DFT results

* elementary step 1,3-cyclohexadiene* → cyclo[CH2CHCHCHCHCH]* + H* over Mo(111), chd: 1,3-cyclohexadiene: RPBE//rev-vdW-DF2 (remark: not checked against measurements) surface reaction energy ΔE, each adsorbate in its own cell -0.17 eV
* CH2C(ads) → CH2(ads) + C(ads) on Ni(111): optB88-vdW//rev-vdW-DF2 (remark: not checked against measurements) surface reaction energy ΔE, each adsorbate in its own cell 0.86 eV
* 2×1-reconstructed Si(100) with both atoms of each dimer terminated by one H apiece, reaction MoOCl4 → MoOCl3* + Cl* (opening one of the surface's Si-Si bonds), 1.18 nm² supercell: r²SCAN+rVV10 (remark: not checked against measurements; the path was followed in a higher electronic state) reaction energy from the separated reactants to the adsorbed products -1.65 eV
* bare ruthenium(0001), reaction RuCpEt(CO)2 → C9H9O2Ru* + H* (by C-H scission; RuCpEt(CO)2 = dicarbonyl(cyclopentadienyl)(ethyl)ruthenium) at a full inhibitor layer of acetic acid (bound by AcOH → C2H3O2* + ½ H2; 7.6 per nm²), less one molecule per cell,, 1.57 nm² supercell: rev-vdW-DF2//r²SCAN+rVV10 (remark: not checked against measurements; a product has no bond to the surface, and might desorb; other bonds change too) reaction energy from the separated reactants to the adsorbed products 0.77 eV
* a-Si:H (10% H, H12Si108 cell), reaction Si-H + HF → Si-F + H2 of one molecule with one Si-H bond, at one 1.49 Å bond picked for a low transition state, with the attacked Si bonded to H at 1.49, H at 1.49, Si at 2.30 and Si at 2.30 Å, and the leaving H to Si at 1.49 Å, the 2nd of 2 such: r²SCAN on r²SCAN+rVV10 geometries (remark: the same calculation in r2SCAN+rVV10 missed its lab check on reaction energies; a learned potential made the glass; some cells of the glass have a lower form) E_products − E_reactants (free molecule and empty glass as reactants, byproduct removed to the gas phase) -0.98 eV
* 2×1-reconstructed Si(001), otherwise H-terminated, reaction GeCl2(g) → GeCl2* (addition to dangling bonds; the Ge atom bridges the two sites) at the two atoms of one dimer (bare Ge and bare Ge), 2.36 nm² surface cell: rev-vdW-DF2//r²SCAN+rVV10 (remark: not checked against measurements) E_rxn (product vs. separated reactants) -1.11 eV
* NiCl2(10-14), ligand transfer Cl* + Zn(C2H5)2 → C2H5* + ZnCl(C2H5), which hands C2H5 to a top Ni atom (originally bonded to 5 Cl), 1.44 nm² surface cell: r²SCAN+rVV10 (remark: not checked against measurements; its electronic state is in doubt) energy of reaction between the separated reactants and the separated products 0.72 eV, energy of the adsorbed product state with respect to the separated reactants -0.25 eV, energy of the desorbed gaseous product relative to its adsorbed state 0.97 eV
* AlCp(N(CH3)2)2(ad) → Al(N(CH3)2)2(ad) + Cp(ad) on NiAl(110) (Al/Ni-terminated): optB88-vdW//rev-vdW-DF2 (remark: this method puts whole depositions too far uphill) surface reaction energy ΔE, each adsorbate in its own cell 0.19 eV
* fluorinated silicate glass (SiOF) containing 7 at.% F (Si36F8O68 cell), reaction Si-O + HF → Si-F + H-O of one molecule with one Si-O bond, lowest obtained in a survey of bonds of the same type: rev-vdW-DF2 on r²SCAN+rVV10 geometries (remark: the same calculation in r2SCAN+rVV10 missed its lab check on reaction energies; the glass is a bond-switching model) reaction energy relative to the gas-phase molecule and the pristine glass (negative = exothermic) -0.61 eV
* scission of surface-bound Ir(CH2CHCH2)(CO)2 into surface-bound Ir(CO)2 and CH2CHCH2 on Ir(211): rev-vdW-DF2 (remark: this method puts whole depositions too far uphill) surface reaction energy ΔE, each adsorbate in its own cell -0.71 eV
* reaction MoBr4* + Si* → MoBr3* + SiBr* on Mo/Si-terminated tetragonal MoSi2(110): optB88-vdW//rev-vdW-DF2 (remark: this method puts whole depositions too far uphill) surface reaction energy ΔE, each adsorbate in its own cell 0.77 eV
* the reaction WOCl* → WO* + Cl* on Si-terminated tetragonal WSi2(112): optB88-vdW//rev-vdW-DF2 (remark: this method puts whole depositions too far uphill) surface reaction energy ΔE, each adsorbate in its own cell 0.10 eV
* SiF3I(a) → SiF2I(a) + F(a) on the Si-terminated (110) face of Mo3Si: optB88-vdW//rev-vdW-DF2 (remark: not checked against measurements) surface reaction energy ΔE, each adsorbate in its own cell -0.94 eV
* amorphous Ta2O5 with 4.7 OH/nm², reaction [C2H3O2]* + MoCl5 → Cl* + [C2H3O2]MoCl4* at a full inhibitor layer of acetic acid (bound by AcOH + OH* → C2H3O2* + H2O; 3.9 per nm²), less one molecule per cell,, 1.27 nm² supercell: HSE06-D3(BJ)//r²SCAN+rVV10 (remark: not checked against measurements; in the adsorbed product the ligand only bridges to the surface; one patch of a glass that a learned potential made; other bonds change too; the slab has a lower form) reaction energy from the separated reactants to the adsorbed products -1.58 eV
* amorphous HfO2 with 6.7 OH/nm², reaction O-H* + HfCl4 → O-HfCl3* + HCl at a full inhibitor layer of (dimethylamino)trimethylsilane (bound by SiMe3(NMe2) + H* → SiC3H9* + C2H7N; 2.5 per nm²), less one molecule per cell,, 1.19 nm² supercell: rev-vdW-DF2//r²SCAN+rVV10 (remark: not checked against measurements; one patch of a glass that a learned potential made; other bonds change too) E(separated products) − E(separated reactants) -0.62 eV
* OH-terminated a-MoO3 (4.1 OH/nm²) as a model for molybdenum native oxide, reaction O-H* + butanal → O-(butanal·H)*, 1.46 nm² supercell: rev-vdW-DF2//r²SCAN+rVV10 (remark: not checked against measurements; one patch of a glass that a learned potential made) ΔE, separated reactants → adsorbed products, annealed surface -1.06 eV